First-principles data

We ran HISS on KMnSe₂ (I4̄m2) (remark: doubtful: it relaxed to a cell whose proportions differ from the given one's by over 8%) and found that its calculated band gap is 0.0 eV.

When Al₄Nb₅TiW₂ (I4mm) (+2.4% [110]/[001] shear strain) is calculated with r²SCAN+SOC, the calculated band gap is 0.0 eV.

We ran rev-vdW-DF2 on Ga₄SSb₂Sn (I4̄2m) (same cell size and shape as Ga₄SnSb₂Se) and found that its calculated band gap is 0.0 eV.

We ran r2SCAN on Cu2InBSe4 (I-4) and found that its calculated band gap is 1.0 eV.

When FrScSe2 (R-3m) is calculated with MS0, the calculated band gap is 1.9 eV.

We ran HISS on CN₃Nb₂V₂ (Amm2) and found that its calculated band gap is 0.0 eV.

When SSeSi (Ima2) is calculated with rVV10 (remark: doubtful: it relaxed to a cell whose proportions differ from the given one's by over 8%), the calculated band gap is 1.8 eV.

When Ge₂Si (I4̄m2) (+1.5% [001]/[110] shear strain) is calculated with HSE06, the calculated band gap is 1.0 eV.

In experiments on unstrained Bi2Ti4O11 (monoclinic, C2/c), the optical gap is 3.24 eV (powder, UV-Vis diffuse reflectance). When beta-bismuth tetratitanate (+1% [010] uniaxial strain) is calculated with MS-B86bl, the calculated band gap is 2.5 eV.

Measurements on unstrained Cu0.75Ni0.25 (alloy, Fm-3m) find a band gap of 0 eV (metallic, no gap). When Cu₃Ni (P6₃/mmc) (same cell size and shape as Cu₃Al) is calculated with LDA, the calculated band gap is 0.0 eV.

When Cu₃V (P4/mmm) is calculated with r2SCAN, the calculated band gap is 0.0 eV.

Experimentally, unstrained Ag3Sn (Pmmn) has a band gap of 0 eV (a metal, no gap). When ε-Ag3Sn (Pmmn) (+1.5% uniaxial strain along [010], other dimensions held) is calculated with HSE06, the calculated band gap is 0.0 eV.

We ran MN15 on Te2Se (R3m) (+1.2% biaxial strain in the (0001) plane) and found that its calculated band gap is 1.6 eV.

When HgSSeZn (P3m1) (+1% isotropic strain within the (0001) plane) is calculated with ωB97X, the calculated band gap is 5.0 eV.

We ran r²SCAN+rVV10 on Hf3Fe2Ni (P4/mmm) and found that its calculated band gap is 0.0 eV.

In the lab, HfSe2 (P-3m1) shows a band gap of 1.13 eV (n-type). We ran r2SCAN on HfSe₂ (hafnium(IV) selenide) (Pbca) and found that its calculated band gap is 1.2 eV.

We ran HSE06 on NaLaRuH6 (F-43m) (+6.75% shear strain between [001] and [110]) and found that its calculated band gap is 3.7 eV.

When N₂Zr₃ (R3̄m) is calculated with SCAN+rVV10, the calculated band gap is 0.0 eV.

We ran HSE06 on Br₄HfI₂Rb₂ (C2/m) and found that its calculated band gap is 4.0 eV.

When Cu₄V₃ (P6/mmm) is calculated with HSE06, the calculated band gap is 0.0 eV.

We ran HSE06 on Mn₂RuSc₂Sn (C2/m) and found that its calculated band gap is 0.0 eV.

We ran HSE06 on Cu₂FeNi (P4mm) and found that its calculated band gap is 0.0 eV.

We ran PBEsol+U on O₄ScW (Cmmm) (remark: doubtful: the cells may be in different spin or electronic states, so their differences needn't come from the stated change) and found that its calculated band gap is 0.0 eV.

We ran PBE0-1/3 on InAl2P2Sb (Imm2) and found that its calculated band gap is 2.1 eV.

When Al₂B₃N₅ (I4̄m2) (under biaxial strain of +2% in the (100) plane, other dimensions fixed) is calculated with HSE06, the calculated band gap is 3.7 eV.

We ran HSE06 on LiMg3Zn6Al2 (R3m) and found that its calculated band gap is 0.0 eV.

When BiCaClO₂ (Cmcm) (same cell size and shape as PbBiO₂Cl) is calculated with LDA, the calculated band gap is 3.4 eV.

We ran PBEsol on Ag₂SiTe₃ (C2/c) and found that its calculated band gap is 0.0 eV.

When AsB₄P₂Sb (Amm2) (at p = 10 GPa) is calculated with GFN1-xTB (tight binding), the calculated band gap is 1.0 eV.

When Mg₇S₃Te₄ (Imm2) is calculated with HSE06, the calculated band gap is 2.6 eV.

We ran LAK on Al₅As₃NSb (Cm) and found that its calculated band gap is 0.0 eV.

We ran HSE06 on AlGa₄InN₆ (P3m1) and found that its calculated band gap is 2.2 eV.